Calculated properties

tetragonal LaLuNb2O8 (I-4) by PBEsol (remark: doubtful: the cell and its end members may not have kept one structure) → enthalpy of mixing ΔH_mix from the I41/a end members LaNbO4 and LuNbO4 20.34 meV/atom